Simulation summary

When monoclinic Nb$_{2}$Ta$_{2}$HfC$_{5}$ (Cm, monoclinic) (+0.8% biaxial strain in the (001) plane) is calculated with DFT (PBEsol), the d$_{max}$ from Nb to its first coordination shell is 2.272 Å and the lattice strain perpendicular to the (001) planes is -0.399 %.

When cubic tricesium arsenide (Fm$\bar{3}$m, cubic) (at 2 GPa) is calculated with DFT-LDA, the frequency of the lowest Γ-point optical mode (negative values denote imaginary frequencies) is 71.95 cm-1 and the optical birefringence (extraordinary minus ordinary) is 0.000.

When an atomically thin sheet of germanium(II) telluride is calculated with HSE06@PBE, the CBM depth below vacuum is 3.23 eV.

We ran DFT (PBE) on tetragonal Ni$_{2}$PdCo$_{2}$Fe$_{5}$ (P4/mmm, tetragonal) (remark: doubtful: it includes the strain energy of another functional's geometry) and found that its formation energy from the elements is 0.02 eV/atom.

We ran WC on cubic CuCoW$_{6}$ (Pm$\bar{3}$, cubic) and found that its formation energy from the elements is 0.22 eV/atom.

When monoclinic ordered In$_{0.125}$Al$_{0.875}$N (Cm, monoclinic) is calculated with DFT (PBEsol), the hole effective mass (harmonic mean over directions) is 0.945 m₀.

When NiAg (R-3m) is calculated with r2SCAN meta-GGA, the cell volume per atom is 13.9 A^3/atom.

We ran DFT (PBEsol) on a sheet of Bi2SbAsSe3Te3 (-2% biaxial strain in its plane) and found that its energy relative to the unstrained structure is 6.312 meV atom⁻¹ and its average in-plane stress (tensile positive) is -1.804 N/m.

We ran DFT (PBE) on Ba2PbTi3O9 (P4/mmm) and found that its electron band mass is 0.61 m₀.

When monoclinic Cd$_{3}$SeTe$_{2}$ (C2, monoclinic) (+1.5% biaxial strain in the (001) plane) is calculated with DFT (PBEsol), the cell volume per atom is 28.8 A^3/atom.

We ran r2SCAN+D3(BJ) on cubic copper disulphide (Pa$\bar{3}$, cubic) (started as Pa-3) and found that its electronic density of states near the Fermi level (within about 0.4 eV) is 0.458 states/eV per atom.

We ran DFT (PBE) on TiPdSi2 (Pmc21) and found that its d$_{max}$ from Si to its first coordination shell is 2.912 Å.

When monoclinic Nb$_{7}$Ti (P2/m, monoclinic) is calculated with LAK, the electronic density of states near the Fermi level (within about 0.2 eV) is 1.355 states/eV per atom.

We ran PBE0@PBE on monoclinic W$_{2}$ZnMgO$_{8}$ (P2, monoclinic) and found that its calculated smallest valence-to-conduction band gap at the same k-point is 5.599 eV.

When 4H-SiC (P63mc) (+2% uniaxial strain along [11-20], other dimensions held) is calculated with GFN1-xTB (tight binding), the frequency of the lowest Γ-point optical mode (negative values denote imaginary frequencies) is 167.8 cm-1.

When trigonal Al$_{3}$Pt$_{2}$ (P$\bar{3}$m1, trigonal) is calculated with EAM (force field) (remark: without LO-TO splitting), the highest-frequency Γ mode without LO–TO splitting is 313 cm-1.